monoclinic HfO2(-111) fluorinated to 18.3 F atoms/nm², surface Hf atom (bonded to 4 F and 4 O; 2.3 Å below the adsorbate-free surface's top heavy atom) beside intact adsorbed EtOH, coverage 0.76 per nm² / r2SCAN+rVV10 (remark: the surface is metastable, as it has a lower form; a bond of the surface opens) / min. Hf-F bond distance: 1.94 Å / longest Hf-F bond distance: 2.22 Å / min. Hf-O bond distance: 2.08 Å / longest Hf-O bond distance: 2.36 Å